First-principles data

tricarbonyl(1,3-cyclohexadiene)ruthenium adsorbed on Si(100)-(2×1), with one Cl on each dimer atom, coverage 0.85 per nm², intact by rev-vdW-DF2//r2SCAN+rVV10 (remark: not checked against measurements) -> E_ads (negative for stable adsorption) -0.41 eV
heterostructure of monolayer HfS₂ on polar monolayer CuInP₂S₆, √3×√3 on 1×1 cells, rotated by 30°, the polar layer strained to fit, the polar layer's dipole towards HfS2, which lies on its side with the Cu by optB86b-vdW (remark: not checked against measurements) -> valence band maximum of HfS₂ relative to that of the polar layer -0.379 eV, E_VBM(HfS₂) − E_vac(below the polar layer) -6.940 eV, E_CBM(HfS₂) − E_CBM(polar layer) -0.679 eV, HfS₂ conduction band edge position versus the vacuum level outside the polar layer's bottom surface -5.756 eV
the gas-phase reaction MoCl6 + NH3 → MoCl5(NH2) + HCl by transition-state theory on ωB97M(2)//PBE0-D3(BJ) (remark: not checked against measurements; the barrier from the reactants' complex may be much higher) -> log10 k_eff (s⁻¹) per molecule at 100 Pa co-reactant pressure and 200 °C -2.9, log10 k_eff (s⁻¹) per molecule at 100 Pa co-reactant pressure and 300 °C -1.8, log10 k_eff (s⁻¹) per molecule at 100 Pa co-reactant pressure and 400 °C -1.0
polar orthorhombic (Pca21) ZrO2 with Y on 3.12% of the cation sites and F on 1.56% of the anion sites, stress-free, one quasi-random Zr31YO63F cell, uniform polarization reversal with oxygen crossing the cation planes, through Pbcm by r2SCAN+rVV10 -> volume per cation at the transition state 33.25 Å³, calculated energy band gap (at the transition state) 4.50 eV
gas-phase reaction SeH(NiPr2) → SeH(NHiPr) + propene by PBE0-D3(BJ) -> size of the imaginary frequency along the reaction coordinate at the transition state 1144 cm^-1, r‡(C···H), breaking 1.675 angstrom, r‡(N···C), breaking 1.583 angstrom, length of the incipient N-H bond at the first-order saddle point 1.148 angstrom
RuAl in Pm-3m, Li migration by the vacancy mechanism, on Al's site, paired with a vacancy of Al by RPBE on r2SCAN geometries (remark: not checked against measurements; a structure wasn't relaxed in its final electronic state; the vacancy wasn't relaxed in its final electronic state) -> Eb(solute–vacancy), with Eb > 0 for attraction 0.26 eV
wurtzite Al₀.₆₇Sc₀.₃₃N with 4.17% of the anions replaced by P, stress-free, one quasi-random Al32Sc16P2N46 cell by DFT-r2SCAN -> basal-plane static dielectric constant at fixed strain 9.89, ε∥(0) for E ∥ c at fixed strain 12.92
β-Si3N4 in P63/m, C on Si's site next to O on N's site, charge 0, spin 1/2, on the N site with 3 Si at a mean 1.73 Å, about Cs symmetry, nucleus: N with 1 C at 1.46 Å and 2 Si at 1.76 to 1.78 Å, 1.46 Å from the atom with the most spin, mean of 2 alike by DD-PBE0 on HSE06 geometries -> ¹⁴N Fermi contact hyperfine constant 5.15 MHz, ¹⁴N anisotropic hyperfine constant b (A∥ = a + 2b) 2.66 MHz, integrated spin magnetization in the atom's Voronoi volume 0.054 electrons
ZnTe, cadmium incorporated on the zinc sublattice, neutral, 1e20 defects/cm³, 300 K, relaxation-time approximation by HSE06 (partly with r2SCAN force constants) + T-matrix and Boltzmann transport (remark: the same calculation in r2SCAN missed its lab check; a lower structure may have been missed; this charge state may not be the stable one) -> phonon frequency at 50% cumulative lattice thermal conductivity 0.92 THz, phonon MFP at 50% thermal conductivity accumulation 420 nm
quartz (SiO₂) in P3₂21, tin–fluorine defect pair (Sn_Si–Fᵢ), charge 0, spin 1/2, about C1 symmetry by r2SCAN on HSE06 geometries (remark: HSE06, which gave the structure, may spread the hole too far) -> total net spin on fluorine atoms 0.27 electrons, total net spin on oxygen atoms 0.74 electrons, total net spin on silicon atoms 0.00 electrons, total net spin on tin atoms -0.01 electrons
(001) slab of ZrO₂ in the monoclinic P21/c phase between shorted W(110) capacitor plates, 8 cation planes thick, clamped to the polar phase's lattice, twofold axis a along the polar phase's long axis, bcc W strained to fit the film, abrupt single-domain model by r2SCAN+rVV10 (remark: not checked against measurements) -> out-of-plane polarization change ΔPz from cubic fluorite to the film-center structure at zero field 0.0 μC cm⁻², electric displacement field (D) at the film midplane 0.1 μC cm⁻², out-of-plane strain ε33 at the film's midplane (reference: bulk at the same in-plane lattice) 0.5 %
gas-phase ion-pair formation e⁻ + RhMeCl → RhCl⁻ + CH3⁺ + e⁻ by ωB97M-V//ωB97X-D3(BJ) (remark: not checked against measurements; spin-contaminated) -> thermochemical reaction threshold ΔE(0 K) 10.28 eV
reaction MoH2Cp2(g) + 10 HCOOH(g) → Mo(s) + 20 CO(g) + 16 H2(g) by r2SCAN+rVV10//rev-vdW-DF2 (remark: this method missed its lab check, putting depositions too far uphill) -> reaction energy without zero-point or thermal corrections 25.70 eV, reaction free energy ΔG(T = 200 °C, pi = 1 bar for each gas) 5.05 eV, reaction free energy ΔG(T = 300 °C, pi = 1 bar for each gas) 1.58 eV, reaction free energy ΔG(T = 400 °C, pi = 1 bar for each gas) -1.92 eV
a-InGaZnO₄ (cooling rate 270 K/ps), O atom (neighbours Zn at 1.93 Å (which has 3 O), Zn at 2.02 Å (4 O), In at 2.10 Å (5 O), In at 2.25 Å (6 O); 2.25 Å from the defect) at an O vacancy (charge +2; the missing O was bonded to 1 In and 3 Zn; nearest metals Zn at 1.9 Å, Zn at 2.1 Å, In at 2.6 Å, Zn at 2.9 Å and Ga at 3.3 Å) by r2SCAN ΔSCF (remark: not checked against measurements; a learned potential made the glass; includes a lasting rearrangement of the glass; without the cell's charged background, about 0.2 eV higher per unit of positive charge) -> O 1s binding energy relative to the average for oxygen in the defect-free film 0.37 eV
gaseous SnFBr2, name: dibromofluorotin by binary-encounter-Bethe (BEB) theory on Hartree-Fock orbitals with an ωB97M-V threshold (remark: not checked against measurements) -> ionization rate constant Kiz for Maxwellian electrons at Te = 2 eV 2.8e-16 m³/s, ionization rate constant Kiz for Maxwellian electrons at Te = 3 eV 2.5e-15 m³/s, ionization rate constant Kiz for Maxwellian electrons at Te = 5 eV 1.7e-14 m³/s, ionization rate constant Kiz for Maxwellian electrons at Te = 10 eV 8.6e-14 m³/s
bare Ru(0001), band of the up-and-down vibration of H bonded to three Ru (one mode per cell) at the reacting site before the step NMe2* + H* → HNMe2 (earlier: HNMe2 dissociates at a bond to H), 1.0 nm² cell by r2SCAN+rVV10 -> fraction of the band's vibrational character from the assigned motion 77 %
vacuum-separated HfO₂ (100) slab containing 4 cation planes and constructed from the non-centrosymmetric orthorhombic structure (space group Pca2_1), polar axis c, with 2 × (O replaced by 2 F) on each face per 25 Å² cell by r2SCAN+rVV10 (remark: not checked against measurements) -> interlayer relaxation between cation layers 1 and 2 relative to the bulk (numbered from the surface, averaged over both faces) 0.9 %, interlayer relaxation between cation layers 2 and 3 relative to the bulk (numbered from the surface, averaged over both faces) 0.0 %
Cu2O(100) with 5.6 bridging OH per nm² (a model of copper's native oxide), carrying the product of O-H* + Ru(PhEt)(Et-chd) → O-Ru(PhEt)(Et-chd·H)*, reaction Ru(PhEt)(Et-chd·H)* + H2 → RuH(PhEt)* + Et-chd·H2, 1.43 nm² cell by HSE06-D3(BJ)//r2SCAN+rVV10 (remark: not checked against measurements) -> reaction energy from the separated reactants to the separated products -0.88 eV
gamma2′-AuCd, (010) top surface, current in that plane and perpendicular to [100], single crystal with fully diffuse surfaces by r2SCAN + a Boltzmann size-effect model (remark: not checked against measurements; its bulk resistivity comes from a calculation that missed its lab check) -> thin-film resistivity at 295 K and 5 nm thickness 19.3 μΩ cm, thin-film resistivity at 295 K and 10 nm thickness 13.6 μΩ cm, thin-film resistivity at 295 K and 20 nm thickness 10.7 μΩ cm
cleavage of the Ge–Ge bond in GeH₂(OH)-GeH₃ (Ge cluster model) by HF in aqueous solution, 3 further explicit waters, etchant at 1 mol/L, associative path by ωB97M-V/SMD//B3LYP-D4 (remark: this method missed its lab check; no saddle was found, so a constrained structure stands in for it) -> E_elec of the Ge–Ge cleavage transition state TS2 relative to the sum of the isolated reactant energies 97.1 kJ mol⁻¹
otherwise clean Si(001)-(2×1) with a Ge top layer, reaction PH* → P* + H* (decomposition of an adsorbed fragment; the group's H moves to a surface Ge atom that is bonded to its site) bridging neighbouring atoms of two dimers in one row (Ge and Ge), 2.36 nm² cell by HSE06-D3(BJ)//r2SCAN+rVV10 (remark: not checked against measurements; the surface rearranged as it relaxed) -> E_rxn to the product, at the best site located -0.84 eV
HfZrO₄ in Pc, germanium incorporated on the hafnium sublattice, polar orthorhombic phase, Hf and Zr in alternate (001) planes, charge +1, spin 1/2, about C1 symmetry, nucleus: O with 1 Ge at 1.98 Å, 1 Hf at 2.09 Å and 1 Zr at 2.24 Å, 2.32 Å from the atom with the most spin by DD-PBE0 on HSE06 geometries -> ¹⁷O hyperfine coupling (Axx + Ayy + Azz)/3 -41.3 MHz, ¹⁷O anisotropic HFCC A_aniso (A∥ = A_iso + 2A_aniso) -44.6 MHz, ¹⁷O quadrupole coupling constant -3.84 MHz, integrated spin magnetization in the atom's Voronoi volume 0.268 electrons
a shorted capacitor of tetragonal (P4mm) KNbO3 (001) between Au(001) electrodes, 17 cation planes thick, ending in NbO2, fcc Au strained to fit the film, abrupt single-domain model, planes counted from the interface that the polarization points away from by r2SCAN+rVV10 (remark: not checked against measurements) -> out-of-plane polar off-centering of cations relative to anions in cation plane 13 0.00 angstrom, out-of-plane polar off-centering of cations relative to anions in cation plane 14 -0.01 angstrom, out-of-plane polar off-centering of cations relative to anions in cation plane 15 -0.06 angstrom, out-of-plane polar off-centering of cations relative to anions in cation plane 16 -0.01 angstrom, out-of-plane polar off-centering of cations relative to anions in cation plane 17 -0.10 angstrom
GaAs, interstitial aluminum, charge +1, no free-carrier scattering by HSE06 (partly with r2SCAN force constants) + T-matrix and Boltzmann transport (remark: the same calculation in r2SCAN missed its lab check on dopants that give free carriers; the defect's scattering is probably a little low) -> defect concentration for a 10% reduction in lattice thermal conductivity at 300 K 7.4e+18 cm^-3, defect concentration for a 50% reduction in lattice thermal conductivity at 300 K 1.3e+20 cm^-3